Calculated properties

an O vacancy with added H and F near the interface of amorphous SiO2 on amorphous InGaZnO4 (1.6 Å into the amorphous SiO2 from interface 1) was studied in DFT (r2SCAN) (remark: one site in one model; includes a wider rearrangement of the stack; not checked against measurements), where its energy of the passivating reaction with atom exchange against H₂ and F₂ molecules (negative when exothermic), Fermi level mid-gap in amorphous InGaZnO₄ equals -5.60 eV and its ΔE_pass for passivation by HF (exothermic < 0), E_F at midgap of a-InGaZnO₄ equals -2.79 eV.